Calculated properties

formula	space group	theory	average electron effective mass [m₀]
TiGeMoO6	P-31c	r2SCAN+U	3.40
ZnZrS3O12	R3c	DFT (r2SCAN)	4.50
C18H20N8NiO2	P-1	r2SCAN+rVV10	4.90
VRbCs2Cl6	Fm-3m	r2SCAN+U+rVV10	21.00